formula	symmetry	theory	theoretical VBM–CBM gap [eV]
Ba2Mg17	R-3m	r2SCAN meta-GGA	0.00
SrO2	#33	HSE06 hybrid DFT	5.43